Calculated properties

- InScN2 (space group R-3m), (0001)-plane biaxial strain: +1%, cell clamped out of plane: DFT-PBE average nearest-neighbor distance 2.308 Å, minimum distance from Sc to its nearest neighbors 2.276 Å, longest Sc bond length in the first coordination shell 2.308 Å
- Sr2TiBiO6 (space group Fm-3m), on the lattice of Sr2AlBiO6: DFT-PBEsol average nearest-neighbor distance 2.089 Å, ⟨d⟩ from the Ti site to its 6 NNs 1.881 Å
- PbSi11 (space group P3m1), lattice fixed to that of GeSi11: DFT-PBEsol average nearest-neighbor distance 2.328 Å, ⟨d⟩ from the Pb site to its 4 NNs 2.542 Å
- Al2Cr3TiC2 (space group P3m1), shear strain of +3.38% between the [1-100] and [11-20] directions: DFT-PBEsol average nearest-neighbor distance 2.124 Å, minimum distance from Al to its nearest neighbors 2.633 Å, longest Al bond length in the first coordination shell 2.908 Å
- TaWTe4 (space group P-6m2), +1.5% shear strain between [1-100] and [0001]: rev-vdW-DF2 average nearest-neighbor distance 2.768 Å, minimum distance from Ta to its nearest neighbors 2.789 Å, longest Ta bond length in the first coordination shell 2.793 Å
- InFe2 (space group Cmmm), lattice fixed to that of Fe2Al: DFT-PBEsol average nearest-neighbor distance 2.386 Å, ⟨d⟩ from the In site to its 14 NNs 2.626 Å
- zinc-blende InP (space group F-43m), +2% uniaxial strain along [111], other dimensions held: DFT-PBEsol average nearest-neighbor distance 2.559 Å, minimum distance from P to its nearest neighbors 2.559 Å, longest P bond length in the first coordination shell 2.575 Å
- CdZr2 (space group I4/mmm), lattice fixed to that of Zr2Ag: DFT-PBEsol average nearest-neighbor distance 3.006 Å, ⟨d⟩ from the Cd site to its 12 NNs 3.072 Å
- WTaSe4 (space group P-6m2), lattice fixed to that of TaWS4: rVV10 average nearest-neighbor distance 2.561 Å, ⟨d⟩ from the Se site to its 3 NNs 2.561 Å
- WNb2Mo3Co7 (space group R3m), +1.5% biaxial strain in the (11-20) plane, other dimensions held: DFT-PBEsol average nearest-neighbor distance 2.491 Å, minimum distance from Co to its nearest neighbors 2.354 Å, longest Co bond length in the first coordination shell 2.878 Å
- NiCoGeSi (space group Pmn21), (001)-plane biaxial strain: -3.6%, cell clamped out of plane: DFT-PBE average nearest-neighbor distance 2.258 Å, minimum distance from Co to its nearest neighbors 2.289 Å
- GaSe, nanosheet, +0.8% in-plane biaxial strain: DFT-PBEsol average nearest-neighbor distance 2.460 Å, distance between the outermost atomic planes 4.782 Å, minimum distance from Se to its nearest neighbors 2.477 Å, longest Se bond length in the first coordination shell 2.477 Å
- Ga2InScO6 (space group R3), shear strain of +4.5% between the [1-100] and [11-20] directions: DFT-PBEsol average nearest-neighbor distance 1.964 Å, minimum distance from In to its nearest neighbors 2.097 Å, longest In bond length in the first coordination shell 2.276 Å
- AlIn3O6 (space group R3), shear strain of +5.4% between the [1-100] and [0001] directions: DFT-PBE average nearest-neighbor distance 2.008 Å, minimum distance from In to its nearest neighbors 2.108 Å, longest In bond length in the first coordination shell 2.399 Å
- beta-V2Mn2O7, +2.4% [010] uniaxial strain, lateral dimensions fixed: DFT-PBE average nearest-neighbor distance 1.822 Å, minimum distance from V to its nearest neighbors 1.747 Å, longest V bond length in the first coordination shell 1.808 Å
- Cs2CuF4 (space group I4/mmm), on the lattice of Cs2AgF4: DFT-PBE average nearest-neighbor distance 2.346 Å, ⟨d⟩ from the Cu site to its 6 NNs 2.156 Å
- ZrHfO4 (space group P-4m2), shear strain of +4.5% between the [001] and [110] directions: DFT-PBEsol average nearest-neighbor distance 2.062 Å, minimum distance from Zr to its nearest neighbors 2.068 Å, longest Zr bond length in the first coordination shell 2.072 Å
- SnHfO4 (space group P-4m2), lattice fixed to that of HfTiO4: DFT-PBE average nearest-neighbor distance 2.019 Å, ⟨d⟩ from the Sn site to its 4 NNs 2.024 Å
- BSb, nanosheet: DFT-PBE average nearest-neighbor distance 2.152 Å, distance between the outermost atomic planes 0.000 Å, length of lattice vector a 3.728 Å, ⟨d⟩ from the Sb site to its 3 NNs 2.152 Å
- Lu2SSe2 (space group P-6m2), lattice fixed to that of Y2SSe2: DFT-PBE average nearest-neighbor distance 2.775 Å, avg. 1NN shell distance (Lu site) 2.843 Å
- SnSSe (space group C2/m), -2.25% [010] uniaxial strain, lateral dimensions fixed: PBE+D3(BJ) average nearest-neighbor distance 2.620 Å, minimum distance from Se to its nearest neighbors 2.696 Å, longest Se bond length in the first coordination shell 2.719 Å
- Al3CoPtIr (space group P4mm), +1.6% [100] uniaxial strain, lateral dimensions fixed: DFT-PBEsol average nearest-neighbor distance 2.552 Å, minimum distance from Ir to its nearest neighbors 2.595 Å, longest Ir bond length in the first coordination shell 3.031 Å
- PtMgO2 (space group R-3m), lattice fixed to that of MgNiO2: DFT-PBE average nearest-neighbor distance 2.060 Å, ⟨d⟩ from the Pt site to its 6 NNs 2.244 Å
- Ge4SSeTe2 (space group Pm), (010)-plane biaxial strain: -1.5%, cell clamped out of plane: DFT-PBEsol average nearest-neighbor distance 2.652 Å, minimum distance from Se to its nearest neighbors 2.628 Å, longest Se bond length in the first coordination shell 3.084 Å